{"compound": "TiWIr₆", "space_group": "P4/mmm, No. 123", "method": "PBEsol", "bulk resistivity at room temperature [micro-ohm cm]": 9}
{"compound": "GaGeSb₂", "space_group": "R-3m, No. 166", "method": "r²SCAN", "heat of formation [eV/atom]": 0.1}
{"compound": "D022 NbAl3", "space_group": "I4/mmm", "system": "-0.8% biaxial strain in the (110) plane", "method": "MACE-MPA-0 (machine-learned potential)", "lowest optical phonon frequency at Γ (imaginary shown as negative) [cm^-1]": 198.0}
{"compound": "ordered MgBiS₂I₀.₅Br₀.₅", "space_group": "Cm, No. 8", "method": "r2SCAN+D3(BJ)-ATM", "remark": "doubtful", "orientationally averaged effective hole mass (harmonic average) [m_e]": 0.985}
{"compound": "ordered CaMgSn₀.₇₅Ge₀.₂₅", "space_group": "I4mm, No. 107", "method": "r²SCAN", "mean atomic volume [Å³ per atom]": 27}
{"compound": "chalcopyrite cadmium germanium diarsenide", "method": "LDA", "heat of formation [eV/atom]": -0.1, "expt.": "formation enthalpy -64.8 kJ/mol"}
{"compound": "PtSe₂O₈", "space_group": "C2/m, No. 12", "method": "rVV10", "remark": "doubtful: it relaxed to a cell whose proportions differ from the given one's by over 8%", "G_VRH [GPa]": 11.09, "isotropic Young's modulus in the Voigt–Reuss–Hill (VRH) scheme [GPa]": 28.31, "largest normal-mode wavenumber at the simulation cell's Brillouin-zone center [cm^-1]": 926.7, "polycrystalline Poisson's ratio ν (Hill average)": 0.277}
{"compound": "HfMoGe", "space_group": "Pnma", "system": "-0.5% biaxial strain in the (010) plane", "method": "SevenNet-0 (machine-learned potential)", "mean atomic volume [Å³ per atom]": 17}